According to LDA, HfZr₃CN₃ (space group Pmm2) (remark: doubtful: the k-mesh, or the interpolation on it, may be too coarse) has a density of states within about 0.2 eV of the Fermi level of 0.307 states/eV per atom.